We ran DFT-r2SCAN on fluorite-type MgF$_2$ and found that its directionally averaged hole effective mass (harmonic mean) is 1.921 m0.
We ran DFT-HSE06 on Cl substituting for S (site 10 of 10) in Ta3S5 in P1 (5% Cl) and found that its calculated HOMO-LUMO energy gap ΔE$_{HL}$ is 0.000 eV.
We ran MS1 on a neutral Rh-site vacancy (VRh) in Zr$_4$RuRh in #123 (24-atom simulation cell) and found that its electronic density of states near the Fermi level (within about 0.4 eV) is 0.829 states/eV per atom.
We ran DFT-r2SCAN on a neutral Bi-site vacancy (VBi) (site 2 of 2) in LiAgBi$_2$Se$_4$ in #10 (32-site supercell, all Δμ = 0 relative to the elemental phases) and found that its E$_{form}$ is 2.6 eV.
We ran vdW-DF2 on Zr$_3$Al$_2$(100) in #136 (film thickness 3.8 Å) and found that its electron work function is 4.1 eV.
We ran SevenNet-l3i5 (machine-learned potential) on ordered CsFeI$_{2.5}$Br$_{0.5}$ in #8 and found that its volume is 49 A^3/atom.
When La$_2$Ag$_3$Cu in #25 is calculated with LAK, the electronic density of states near the Fermi level (within about 0.4 eV) is 0.713 states/eV per atom.
When a neutral P-site vacancy (VP) in InAl$_2$PSb$_2$ in #156 (54-site supercell, all Δμ = 0 relative to the elemental phases) is calculated with r²SCAN+SOC (remark: doubtful: it includes the strain energy of another functional's geometry), the E$_{form}$ is 2.1 eV.
When the (100) surface of CdHg2Zn2Te5 in C2 (20.0 Å film) is calculated with DFT-HSE06, the calculated smallest valence-to-conduction band gap at the same k-point is 1.548 eV.
When the (010) surface of MgSc5Se6 in C2/m (11.5 Å film) is calculated with DFT-HSE06, the calculated band gap is 0.0 eV.
We ran HSEsol on Li$_2$TiO$_3$(010) in #15 (film thickness 8.6 Å) and found that its calculated band gap is 3.7 eV.
When ordered In$_{0.5}$Al$_{0.5}$N(010) in #33 (film thickness 16.6 Å) is calculated with DFT-HSE06, the surface energy σ is 1.9 J/m².
We ran N12 on Ti-site Cd (CdTi) in D019 Ti$_3$In in #194 (site fraction 1/18) and found that its electronic density of states near the Fermi level (within about 0.4 eV) is 1.332 states/eV per atom.
When SrCuTaS4 in P21/m is calculated with DFT-PBEsol, the Debye temperature from elastic constants is 151.3 K.
We ran DFT-r2SCAN on ordered Al$_{0.5}$In$_{1.5}$O$_3$ in #8 and found that its volume is 12 A^3/atom.
When Sr-site Ba (BaSr) (14-fold site) in Sr$_3$Ag$_2$ in #148 (with 5.56% barium) is calculated with DFT-PBEsol, the electronic density of states near the Fermi level (within about 0.4 eV) is 0.763 states/eV per atom.
When Te-site Br (BrTe) in PtSeTe in #12 (site fraction 1/12) is calculated with DFT-PBEsol, the energy of substitution is 0.2 eV.
We ran r²SCAN+rVV10 on O-site F (FO) (next to 1 Zn) in Sr$_2$CoZnO$_2$Se$_2$ in #8 (site fraction 1/8) and found that its energy of substitution is -0.5 eV.
We ran r²SCAN+rVV10 on Br substituting for Se (site 1 of 3) in TaW3S2Se6 in Pmm2 (1 in 12) and found that its electronic density of states near the Fermi level (within about 0.4 eV) is 0.240 states/eV per atom.
We ran DFT (LDA) on a neutral Al-site vacancy (VAl) (5-fold site) in BaPtAl$_6$ in #123 (32-atom simulation cell) and found that its electronic density of states near the Fermi level (within about 0.4 eV) is 0.356 states/eV per atom.
We ran DFT-HSE06 on BaNiGe$_2$(11$\bar{2}$0) in #166 (film thickness 14.2 Å) (remark: doubtful) and found that its electronic density of states near the Fermi level (within about 0.2 eV) is 0.429 states/eV per atom.
We ran DFT-r2SCAN on TiNiAg(110) in #107 (film thickness 11.2 Å) and found that its surface energy σ is 1.7 J/m².
We ran rVV10 on a 2D sheet of Co$_3$NiO$_8$ in #166 (1-layer) and found that its cleavage energy E$_{cl}$ is 0.4 J/m².
We ran DFT-HSE06 on a neutral Mg-on-Cd antisite (site 2 of 2) in Mg5Cd3S8 in P-4 (32-atom cell) and found that its average outward movement of the atoms coordinating the defect site is -0.083 angstrom and its largest host-atom relaxation distance is 0.086 angstrom.